Calculated properties

Within r²SCAN+rVV10, ZnMe2 adsorbed on bare NiAl(110) (molecular adsorption, coverage 1.08 nm⁻²) (remark: at best metastable, as a reacted form is lower in r2SCAN+rVV10) is found to have a shortest bond from adsorbate Zn to surface Al of 2.69 Å and a largest change in Zn-C bond length on adsorption of 0.062 Å.